| Formula | Space group | Case | Theory | Remark | Result |
|---|---|---|---|---|---|
| Hg₃Sb₂Br₂ | P1̄ | - | LDA | - | volume 32 Å³/atom |
| AuCuGa₂TeSe₃ | Cm | - | HISS | - | calculated band gap 0.8 eV |
| intermetallic La₃CaAu | Pm3̄m | lattice parameters set to Sr₃CaAu values | r2SCAN | - | mean distance to the nearest neighbour 3.328 Å; mean distance from the La site to its 2 nearest neighbours 3.073 Å |
| Mn3Ir | Pm-3m | - | HSE06 | doubtful | net moment 2.8 μB/atom |
| indium aluminum nitride InAlN₂ | R3m | under biaxial strain of -1.6% in the (101̄0) plane | r2SCAN | - | lowest optical phonon at the zone centre (negative if imaginary) 141.4 cm⁻¹; mean lattice thermal conductivity at 300 K 87.85 W/(m K); lattice thermal conductivity across the c axis at 300 K 97.17 W/(m K); lattice thermal conductivity along the c axis at 300 K 69.21 W/(m K); mean lattice thermal conductivity at 300 K with a single isotope of each element 88.89 W/(m K) |
| Pb₃ZnSTe₃ | Amm2 | - | r2SCAN | doubtful | hole mass (harmonic mean over directions) 0.626 m_e |
| scandium lanthanum bismuth oxide Sc₄LaBi₃O₁₂ | P1 | - | HSE06 | - | calculated band gap 4.2 eV |
| indium gallium aluminum antimonide In₂GaAlSb₄ | I4̄ | - | PBEsol | - | elastic constant C33 70.19 GPa; elastic constant C44 32.30 GPa; Poisson's ratio (Hill average) 0.276; Vickers hardness (empirical estimate) 3.792 GPa; longitudinal speed of sound in a polycrystal 3.892 km/s; transverse speed of sound in a polycrystal 2.167 km/s |
| W7Ir | Pm-3 | - | PET-MAD-S 1.6 (machine-learned potential) | - | lowest optical phonon at the zone centre (negative if imaginary) 102.3 cm⁻¹ |
| lanthanum lutetium selenide LaLuSe₃ | Pnma | - | HSE06 | - | calculated band gap 2.7 eV |
| InAl₂NAs₂ | Cm | lattice parameters set to InAl₂NSb₂ values | PBEsol | without LO-TO splitting | top optical phonon 816 cm-1 |
| intermetallic Sr₂AuAg | P4/mmm | - | PBEsol | - | lowest optical phonon at the zone centre (negative if imaginary) 57.03 cm⁻¹; resistivity from phonons at 300 K (in the basal plane) 14.80 μΩ cm; resistivity from phonons at 300 K (along c) 13.79 μΩ cm; electron-phonon coupling constant λ 0.365; electrons' mean free path at 300 K 8.390 nm |
| strontium gallium silicide SrGaSi | I4₁md | - | PBEsol | - | elastic constant C33 148.3 GPa; elastic constant C44 46.10 GPa; Drude plasma energy (mean over directions) 4.164 eV; Drude plasma energy (in the basal plane) 4.241 eV; Drude plasma energy (along c) 4.005 eV; resistivity times mean free path, ρλ (mean over directions) 17.54 10⁻¹⁶ Ω m² |
| intermetallic LiTiPtIn | F4̄3m | - | mBJ | - | mean electron mass 2.80 m_e |
| Al₃PSb₂ | I4̄m2 | - | HSE06 | - | calculated band gap 1.5 eV |
| sodium lithium cadmium iodide NaLiCdI₄ | P2/m | - | MACE-MPA-0 (machine-learned potential) | - | bulk modulus 14 GPa |